First-principles data

Formula & Space group & Theory & Result \\
\hline
trigonal I₂PbY₂ & #164 & r²SCAN+rVV10 & mean Bader charge (Pb) -2.03 e; mean Bader charge (Y) 1.76 e; mean Bader charge (I) -0.74 e \\
tetragonal AcInLi₂O₄ & #121 & r²SCAN shifted to the HSE06 gap & refractive index at long wavelengths 1.92; electronic permittivity 3.67; refractive index at 589 nm 1.96; birefringence at long wavelengths 0.047; birefringence at 589 nm 0.052; Abbe number 32 \\
Ta3SbS8 & P63mc & r²SCAN & computed band gap with spin-orbit coupling 0.00 eV \\
rhombohedral double perovskite CrO₆OsSr₂ & - & r²SCAN+U & formation energy -2.48 eV per atom \\
rhombohedral Ag₆F₁₂Ge & #148 & r²SCAN & states at the Fermi level per eV per atom of its element (Ag 4d) 0.87; states at the Fermi level per eV per atom of its element (Ge 4s) 0.006; states at the Fermi level per eV per atom of its element (Ge 4p) 0.007; states at the Fermi level per eV per atom of its element (F 2p) 0.18 \\
orthorhombic AlLuRh & #62 & r²SCAN & shear modulus 40.2 GPa; Young's modulus 109 GPa; Poisson ratio 0.35; density 9.29 g/cm³; hydrostatic bulk modulus 123 GPa; universal anisotropy index 0.90 \\
triclinic LaO₂₀Zr₉ & #1 & r²SCAN & electrons per atom (filled shells, La 5d) 1.2; band centre from the valence band top (filled shells, La 5d) -2.78 eV; electrons per atom (filled shells, La 4f) 0.2; band centre from the valence band top (filled shells, La 4f) -1.54 eV; electrons per atom (filled shells, Zr 4d) 1.7; band centre from the valence band top (filled shells, Zr 4d) -3.18 eV \\
monoclinic CeK₂O₄Pu & #10 & r²SCAN+U & computed band gap 0.84 eV \\
rhombohedral GaIn₃Rh₃ & #166 & r²SCAN & resistivity times mean free path along worst axis 16.5 ×10⁻¹⁶ Ω m² \\
CsCo2PdCl8 & R-3 & r²SCAN+U+rVV10 & volume 25.1 Å³ per atom \\
α-Cl₂Hg₃S₂ & - & r²SCAN+rVV10 & gap slope with pressure 9.3 meV/GPa; computed gap slope with log volume -0.28 eV; computed least direct gap slope with log volume -0.32 eV; hydrostatic bulk modulus 30.5 GPa \\
C8H20Br2N2 & P21/c & HSE & computed least direct gap 6.27 eV; computed band gap with spin-orbit coupling 6.13 eV \\
tetragonal Cr₃Rh₂Ru & #123 & r²SCAN & resistivity times mean free path along worst axis 8.93 ×10⁻¹⁶ Ω m² \\
rhombohedral Br₈Cs₄K₃Li & #166 & r²SCAN+rVV10 shifted to the HSE06 gap & refractive index at 589 nm (across c) 1.67; refractive index at 589 nm (along c) 1.68 \\
orthorhombic In₄S₇Sr & #59 & HSE & computed band gap 2.46 eV \\
monoclinic C₃Cr₂Ge₃Nb₄ & #15 & r²SCAN & volume 13.4 Å³ per atom \\